formula, symmetry, theory, formation energy [eV per atom]
ScPt6Ag, P4/mmm, SevenNet-l3i5 (machine-learned potential), -0.5